Computed values

formula  functional  minimum Ta-Ta distance [Å]
Σ5 (001) twist grain boundary in bcc Ta  DFT (r2SCAN)  2.78